| formula | symmetry | system | method | remark | result |
|---|---|---|---|---|---|
| trigonal SnGe$_{10}$Si | P3m1 | V$_{\mathrm{Ge}}^{0}$ (site 9 of 10), 48-atom cell | r2SCAN meta-GGA | doubtful | net μ$_{spin}$ per cell 0.222 Bohr magnetons; max. atomic spin moment m$_{s}$ 0.052 Bohr magnetons |
| cubic MgZrF$_{6}$ | Fm$\bar{3}$m | vanadium on the Zr site, 1 in 4 | r2SCAN meta-GGA | - | net μ$_{spin}$ per cell 1 Bohr magnetons; max. atomic spin moment m$_{s}$ 0.887 Bohr magnetons |
| cubic ordered BaZr$_{0.5}$Ti$_{0.5}$O$_{3}$ | Fm$\bar{3}$m | Sb$_{\mathrm{Ti}}$, 1 in 4 | r2SCAN+rVV10 | doubtful | net μ$_{spin}$ per cell 0.333 Bohr magnetons; max. atomic spin moment m$_{s}$ 0.073 Bohr magnetons |
| tetragonal LiOH | P4/nmm | V$_{\mathrm{H}}^{0}$, 24-atom cell | PBEsol+D3(BJ) | - | net μ$_{spin}$ per cell 1 Bohr magnetons; max. atomic spin moment m$_{s}$ 0.806 Bohr magnetons |
| monoclinic Zn$_{3}$PBrI$_{2}$ | Pm | Ge$_{\mathrm{P}}$, 1 in 4 | r2SCAN+D3(BJ)-ATM | - | net μ$_{spin}$ per cell 0.999 Bohr magnetons; max. atomic spin moment m$_{s}$ 0.189 Bohr magnetons |
| monoclinic V$_{5}$S$_{8}$ | C2/m | B$_{\mathrm{S}}$ (site 2 of 3), 1 in 16 | r2SCAN+rVV10 | doubtful: the moment doesn't fit the electron count, so bands are partly filled on this k-mesh | net μ$_{spin}$ per cell 14.79 Bohr magnetons; max. atomic spin moment m$_{s}$ 1.925 Bohr magnetons |
| delafossite LaCuO$_{2}$ | R$\bar{3}$m | H$_{\mathrm{O}}$, 1 in 16 | HSE06 hybrid DFT | doubtful | net μ$_{spin}$ per cell 0.250 Bohr magnetons; max. atomic spin moment m$_{s}$ 0.011 Bohr magnetons |
| triclinic CdAl$_{2}$S$_{3}$Se | P1 | Cd$_{\mathrm{Al}}^{0}$ (site 1 of 2), 35-atom cell | GGA-PBEsol | - | net μ$_{spin}$ per cell 1 Bohr magnetons; max. atomic spin moment m$_{s}$ 0.129 Bohr magnetons |
| trigonal Rb$_{2}$KAt$_{3}$ | P$\bar{3}$m1 | V$_{\mathrm{K}}^{0}$, 24-atom cell | DFT-LDA | doubtful: the moment doesn't fit the electron count, so bands are partly filled on this k-mesh | net μ$_{spin}$ per cell 0.898 Bohr magnetons; max. atomic spin moment m$_{s}$ 0.137 Bohr magnetons |
| trigonal RbCrS$_{2}$O$_{8}$ | P$\bar{3}$ | vanadium on the S site, 1 in 6 | PBEsol+U | - | net μ$_{spin}$ per cell 8 Bohr magnetons; max. atomic spin moment m$_{s}$ 2.739 Bohr magnetons |
| trigonal ZrMo$_{2}$O$_{8}$ | P$\bar{3}$m1 | Zn$_{\mathrm{Mo}}$, 25% Zn | TASK | - | net μ$_{spin}$ per cell 4.001 Bohr magnetons; max. atomic spin moment m$_{s}$ 1.557 Bohr magnetons |
| monoclinic ordered Cd$_{0.5}$Zn$_{0.5}$Se$_{0.875}$Te$_{0.125}$ | Pm | Au$_{\mathrm{Zn}}$ (site 4 of 4), 1 in 8 | DFT-LDA | doubtful | net μ$_{spin}$ per cell 0.472 Bohr magnetons; max. atomic spin moment m$_{s}$ 0.117 Bohr magnetons |
| gurimite (Ba$_{3}$V$_{2}$O$_{8}$) | - | Na$_{\mathrm{Ba}}$ (6-fold site), 1 in 6 | r2SCAN meta-GGA | - | net μ$_{spin}$ per cell 1 Bohr magnetons; max. atomic spin moment m$_{s}$ 0.257 Bohr magnetons |
| LiNbO3-type ZnSnO$_{3}$ | - | Re$_{\mathrm{Zn}}$, 1 in 8 | r2SCAN meta-GGA | - | net μ$_{spin}$ per cell 3 Bohr magnetons |
| rhombohedral LaAgSeTe | R$\bar{3}$m | Bi$_{\mathrm{Se}}$, 1 in 8 | r2SCAN meta-GGA | - | net μ$_{spin}$ per cell 1 Bohr magnetons; max. atomic spin moment m$_{s}$ 0.311 Bohr magnetons |
| fluorite-type AmO$_{2}$ | - | V$_{\mathrm{O}}^{0}$, 24-atom cell | mBEEF | - | net μ$_{spin}$ per cell 42 Bohr magnetons; max. atomic spin moment m$_{s}$ 5.608 Bohr magnetons |
| MoAgCl6 | R-3 | Ta substituting for Mo, 1 in 4 | HSE06 hybrid DFT | - | net μ$_{spin}$ per cell 3 Bohr magnetons; max. atomic spin moment m$_{s}$ 0.879 Bohr magnetons |
| Li2O | Fm-3m | Cr substituting for Li, 1 in 32 | GGA-PBEsol | - | net μ$_{spin}$ per cell 4.999 Bohr magnetons; max. atomic spin moment m$_{s}$ 3.882 Bohr magnetons |
| Co3C2Se2O10 | C2/m | neutral Co vacancy (site 2 of 2), 34-atom cell | TM | doubtful: the moment doesn't fit the electron count, so bands are partly filled on this k-mesh | net μ$_{spin}$ per cell 13.44 Bohr magnetons; max. atomic spin moment m$_{s}$ 2.616 Bohr magnetons |
| delafossite CuAlO$_{2}$ | R$\bar{3}$m | Bi$_{\mathrm{Cu}}$, 1 in 13 | r2SCAN meta-GGA | - | net μ$_{spin}$ per cell 2 Bohr magnetons |
| Ba2CoSi2O7 | C2/c | F substituting for O (site 2 of 4), 1 in 28 | GGA-PBEsol | - | net μ$_{spin}$ per cell 11 Bohr magnetons; max. atomic spin moment m$_{s}$ 2.397 Bohr magnetons |
| tetragonal Cs$_{3}$IrO$_{4}$ | I4/mmm | S$_{\mathrm{O}}$, 1 in 16 | r2SCAN+D3(BJ)-ATM | - | net μ$_{spin}$ per cell 8 Bohr magnetons; max. atomic spin moment m$_{s}$ 0.787 Bohr magnetons |
| ordered WS$_{1.4}$Se$_{0.6}$ | - | Sb$_{\mathrm{S}}$ (site 3 of 7) in a sheet, 1 in 14 | r2SCAN meta-GGA | - | net μ$_{spin}$ per cell 1 Bohr magnetons; max. atomic spin moment m$_{s}$ 0.173 Bohr magnetons |
| tetragonal CaGa$_{2}$SiN$_{4}$ | I$\bar{4}$2m | N$_{\mathrm{i}}^{0}$, 32-atom cell | r2SCAN+rVV10 | - | net μ$_{spin}$ per cell 1 Bohr magnetons; max. atomic spin moment m$_{s}$ 0.355 Bohr magnetons |
| rock-salt CaO | Fm$\bar{3}$m | Bi$_{\mathrm{Ca}}$, 1 in 16 | DFT-LDA | doubtful: the moment doesn't fit the electron count, so bands are partly filled on this k-mesh | net μ$_{spin}$ per cell 0.853 Bohr magnetons; max. atomic spin moment m$_{s}$ 0.297 Bohr magnetons |
| ZrBrCl | - | neutral Cl vacancy in a sheet, 36-atom cell | GGA-PBEsol | - | net μ$_{spin}$ per cell 1 Bohr magnetons; max. atomic spin moment m$_{s}$ 0.190 Bohr magnetons |
| monoclinic CdBiS$_{2}$Cl | C2/m | Te$_{\mathrm{Cl}}$, 1 in 6 | PBEsol+D3(BJ) | - | net μ$_{spin}$ per cell 1 Bohr magnetons; max. atomic spin moment m$_{s}$ 0.772 Bohr magnetons |
| Al3B3P4As2 | P3m1 | neutral B vacancy (next to 4 P), 48-atom cell | GGA-PBEsol | doubtful | net μ$_{spin}$ per cell 0.333 Bohr magnetons; max. atomic spin moment m$_{s}$ 0.026 Bohr magnetons |
| wurtz-kesterite Ag$_{2}$ZnSiS$_{4}$ | - | Sb$_{\mathrm{S}}$ (site 2 of 4), 1 in 16 | PBEsol+D3(BJ) | - | net μ$_{spin}$ per cell 1 Bohr magnetons; max. atomic spin moment m$_{s}$ 0.445 Bohr magnetons |
| 15R-SiC | R3m | Cr substituting for Si (site 5 of 5), 1 in 35 | GGA-PBEsol | - | net μ$_{spin}$ per cell 2 Bohr magnetons; max. atomic spin moment m$_{s}$ 1.670 Bohr magnetons |
| trigonal ordered W$_{0.5}$Mo$_{0.5}$S$_{0.5}$SeTe$_{0.5}$ | P3m1 | Sb$_{\mathrm{Se}}$ (site 2 of 4), 1 in 12 | AK13 | doubtful | net μ$_{spin}$ per cell 0.104 Bohr magnetons; max. atomic spin moment m$_{s}$ 0.026 Bohr magnetons |
| rhombohedral CaIn$_{2}$SnO$_{6}$ | R3 | V$_{\mathrm{In}}^{0}$ (site 1 of 2), 30-atom cell | DD-r2SCANH | - | net μ$_{spin}$ per cell 3 Bohr magnetons |